Simulation summary

| Crystal | Theory | Shortest interatomic distance to O at the equilibrium adsorption site (lowest in energy) [Å] | Vertical adatom height in the most favourable adsorption site, referenced to the clean surface's outermost atom [Å] | Bader charge at the lowest-energy site [e] | Adatom spin moment magnitude (Hirshfeld) at the preferred adsorption site [Bohr magnetons] |
|---|---|---|---|---|---|
| isolated W adatom on the bare MgO(100) surface | r2SCAN+rVV10 | 2.01 | 2.15 | -0.14 | 3.69 |